Calculated properties

At the r²SCAN on r²SCAN+rVV10 geometries level, an I atom (in H2ISi; bonded to Si) of reacted SiH2I2 (split into FH2ISi (with F from the slab, with no bond to the surface) and I (on Ti)) on fluorinated anatase TiO<sub>2</sub>(101), with 5.2 terminal F and 5.2 bridging F per nm² (adsorption density 0.86 nm⁻²) (remark: other products may be lower) shows a Q<sub>Bader</sub> of I (ground state) of -0.55 e, a Bader charge on core-ionised I, counting the hole's positive charge of 0.16 e and a core-hole-induced increase in the adsorbate's Bader electron count (overestimates CT) of 0.15.
At the r²SCAN on HSE06 geometries level, the N–N complex (N<sub>O</sub>–N<sub>O</sub>) in hafnon (hafnium silicate) (charge -1, spin 1/2, about C1 symmetry, nucleus: O with 1 Si at 1.62 Å and 2 Hf at 2.18 to 2.23 Å, 2.85 Å from the atom with the most spin) (remark: this charge is never the stable one) shows a Voronoi spin population of the atom of 0.015 electrons.
At the HSE06 hybrid DFT level, a Si dangling bond (backed by three Si, a centre of the Pb family) near the interface of SiO<sub>2</sub>/Si(001) interface (model 3) (0.9 Å into the Si from interface 1, total charge +1, reaction: Si-F → bare Si + F in a nearby bond) (remark: one path at one site in one model; more than one step, with one saddle converged; not checked against measurements) shows an activation energy for the reverse reaction, E<sub>a</sub>,r of 1.64 eV.
According to rev-vdW-DF2, H<sub>2</sub> on Si-terminated NiSi<sub>2</sub>(111) with 13.0 preadsorbed Si atoms per nm² (surface cell area 1.15 nm²) has a q<sub>Bader</sub>(ads) of -0.02 e, a ΔΦ<sub>ads</sub> of 0.00 eV and a highest harmonic vibrational frequency of the adsorbate of 4251 cm^-1.
At the TASK on r²SCAN geometries level, hexagonal GaN (P63mc) in which In substitutes for 1.39% of the Ga (dopant concentration 6.1×10²⁰ cm⁻³) (neutral dopants in a periodic supercell, undoped r2SCAN lattice parameters, without SOC) (remark: not checked against measurements) shows a doping-induced valence band edge shift (aligned at the host cores) of 0.005 eV, a remaining spectral weight at the top of the valence band of 99 %, an atom-projected weight of In at the valence band edge E<sub>V</sub> of 0.5 %, a conduction-band shift ΔE<sub>c</sub> relative to the undoped crystal, aligned at the host cores of -0.021 eV, a Bloch character retained by the conduction band edge of 100 % and an In character of the CBM of 1.1 %.
According to RPBE, W self-diffusion along the coincidence interface of W(001) with TiN(001) (8:9 coincidence cell, rotation angle 45°, TiN strained by -0.2% and -0.2%) (remark: the same calculation in r2SCAN missed its lab check; an idealized interface) has an E<sub>m</sub>(V_W) along [010] of 2.70 eV and an E<sub>m</sub>(V_W) along [-100] of 2.70 eV.
At the rev-vdW-DF2//r²SCAN+rVV10 level, the removal of one surface atom as NO(g) on ZrN(100), initially unterminated, after 1.2 N/nm² were exchanged for 2 O each (0.84 nm² surface cell) (remark: not checked against measurements; an upper bound) shows a removal energy at the easiest site found, with any ligands taken from the surface of 8.23 eV.
At the HSE06 on r²SCAN geometries level, an In atom (bonded to 6 O; 2.93 Å from the defect) at an O vacancy with one H 2.3 Å away (charge -1; as H on metal; the missing O was bonded to 1 In and 2 Ga; the metals nearest to the vacant site are Ga at 1.5 Å, Zn at 1.6 Å, Zn at 2.3 Å, Ga at 2.5 Å and Ga at 3.0 Å) in amorphous form of InGaZnO<sub>4</sub> (remark: such values missed their lab check, which had only other elements; a learned potential made the glass; metals trap two of the electrons, and in HSE06 such forms are almost never as stable as charge +1; the sign means little, as η is near 1) shows a ¹¹⁵In C_Q of 158 MHz.